DFT results

According to r2SCAN, the Mo-Mn-Pd compound MoMn3Pd12 (P4/mmm, #123) has a shortest Mo–Pd bond length of 2.72 Å, a shortest Pd–Pd distance of 2.72 Å and a shortest Mn–Pd bond length of 2.73 Å. According to r2SCAN+U, Fe3P6O20 (C2221, #20) has a shortest P–O bond length of 1.49 Å and a shortest Fe–O bond length of 1.86 Å. According to r2SCAN, NiPd3 (Pnnm) has a shortest Ni–Pd bond length of 2.61 Å. At the r2SCAN level, the cesium rubidium hafnium oxide CsRbHfO3 (Cmcm, #63) shows a shortest Hf–O bond length of 1.92 Å, a shortest Rb–O bond length of 2.76 Å and a shortest Cs–O bond length of 3.04 Å. At the r2SCAN+rVV10 level, the cesium rubidium niobium telluride Cs2RbNbTe4 (I-42m, #121) shows a shortest Nb–Te bond length of 2.63 Å, a shortest Rb–Te bond length of 3.56 Å and a shortest Cs–Te bond length of 3.71 Å. At the r2SCAN level, NdAsS (Pnma) shows a shortest As–As distance of 2.56 Å and a shortest Nd–S bond length of 2.87 Å. At the r2SCAN level, the magnesium palladium antimonide MgPd9Sb2 (P4/mmm, #123) shows a shortest Pd–Sb bond length of 2.76 Å, a shortest Mg–Pd bond length of 2.80 Å and a shortest Pd–Pd distance of 2.80 Å. According to r2SCAN+rVV10, Ba8AgO2 (C2/c) has a shortest Ba–O bond length of 2.46 Å and a shortest Ba–Ag bond length of 3.33 Å. According to r2SCAN, the Mn-Ru-Rh-Zn compound MnRuRhZn (F-43m, #216) has a shortest Mn–Rh bond length of 2.58 Å, a shortest Mn–Ru bond length of 2.58 Å and a shortest Ru–Zn bond length of 2.58 Å. At the r2SCAN+rVV10 level, KCrP2Se5S2 (C2, #5) shows a shortest P–S bond length of 2.02 Å, a shortest P–Se bond length of 2.18 Å, a shortest Cr–S bond length of 2.41 Å and a shortest K–Se bond length of 3.29 Å. According to r2SCAN, the Mg-Ga compound Mg3Ga8 (Immm, #71) has a shortest Ga–Ga distance of 2.39 Å and a shortest Mg–Ga bond length of 2.98 Å. According to r2SCAN, the Mg-Pd-Au-In compound MgPdAuIn (F-43m, #216) has a shortest Mg–Au bond length of 2.83 Å, a shortest Mg–Pd bond length of 2.83 Å and a shortest Pd–In bond length of 2.83 Å. At the r2SCAN level, the gallium vanadium sulfide GaVS2 (P-6m2, #187) shows a shortest V–S bond length of 2.33 Å and a shortest Ga–S bond length of 2.59 Å. At the r2SCAN+rVV10 level, C8H17B10NO (P21) shows a shortest H–O bond length of 1.00 Å, a shortest C–H bond length of 1.08 Å, a shortest H–B bond length of 1.18 Å, a shortest C–N bond length of 1.33 Å and a shortest C–C distance of 1.39 Å. At the r2SCAN level, the Mn-Zn compound MnZn5 (Cm, #8) shows a shortest Mn–Zn bond length of 2.67 Å and a shortest Zn–Zn distance of 2.69 Å. According to r2SCAN, the yttrium iron germanide YFe2Ge2 (I4/mmm, #139) has a shortest Fe–Ge bond length of 2.45 Å and a shortest Y–Ge bond length of 3.04 Å. At the r2SCAN+rVV10 level, Li4MgBr6 (Cc) shows a shortest Li–Br bond length of 2.45 Å and a shortest Mg–Br bond length of 2.47 Å. At the r2SCAN level, the Ca-In-Sn compound Ca3In12Sn (P4/mmm, #123) shows a shortest In–In distance of 3.26 Å, a shortest Ca–In bond length of 3.32 Å and a shortest In–Sn bond length of 3.32 Å. According to r2SCAN, PbAl2Sb2O7 (R32) has a shortest Al–O bond length of 1.72 Å, a shortest Sb–O bond length of 1.96 Å and a shortest Pb–O bond length of 2.63 Å. At the r2SCAN level, FeCo7 (Fmmm) shows a shortest Co–Co distance of 2.46 Å and a shortest Fe–Co bond length of 2.49 Å. According to r2SCAN, the europium neptunium oxide Eu6NpO12 (R-3, #148) has a shortest Np–O bond length of 2.07 Å and a shortest Eu–O bond length of 2.24 Å. According to r2SCAN+rVV10, the tantalum platinum sulfide Ta4Pt3S16 (C2/m, #12) has a shortest Ta–S bond length of 2.34 Å and a shortest Pt–S bond length of 2.37 Å. At the r2SCAN+U+rVV10 level, the indium chromium chloride In4CrCl6 (P4/mnc, #128) shows a shortest Cr–Cl bond length of 2.38 Å and a shortest In–Cl bond length of 2.98 Å. At the r2SCAN level, the Mg-Cu-Ag compound Mg5Cu4Ag (P4/mmm, #123) shows a shortest Mg–Cu bond length of 2.70 Å and a shortest Mg–Ag bond length of 2.86 Å. At the r2SCAN level, Rb3TlV2O8 (P-3m1) shows a shortest V–O bond length of 1.65 Å, a shortest Tl–O bond length of 2.24 Å and a shortest Rb–O bond length of 2.73 Å. According to r2SCAN, the hafnium indium hydride HfInH (P-6m2, #187) has a shortest Hf–H bond length of 1.93 Å and a shortest In–H bond length of 3.11 Å. According to r2SCAN, the Lu-Cu-Sn compound LuCuSn (P63/mmc, #194) has a shortest Cu–Sn bond length of 2.57 Å and a shortest Lu–Cu bond length of 3.13 Å. According to r2SCAN+rVV10, the yttrium osmium chloride Y4OsCl4 (C2/c, #15) has a shortest Y–Cl bond length of 2.82 Å and a shortest Y–Os bond length of 2.87 Å. According to r2SCAN, KMoO2F3 (Imma, #74) has a shortest Mo–O bond length of 1.69 Å, a shortest Mo–F bond length of 1.92 Å and a shortest K–O bond length of 2.73 Å. At the r2SCAN level, Lu3As2Se (P-3m1, #164) shows a shortest Lu–As bond length of 2.76 Å and a shortest Lu–Se bond length of 2.90 Å. At the r2SCAN level, the lithium europium cobalt phosphide LiEuCo4P4 (P4/mmm, #123) shows a shortest Co–P bond length of 2.18 Å, a shortest Li–P bond length of 2.85 Å and a shortest Eu–P bond length of 3.08 Å. At the r2SCAN+rVV10 level, the sodium thallium silver bromide Na2Tl3AgBr6 (C2/m, #12) shows a shortest Ag–Br bond length of 2.86 Å, a shortest Na–Br bond length of 2.95 Å and a shortest Tl–Br bond length of 3.25 Å.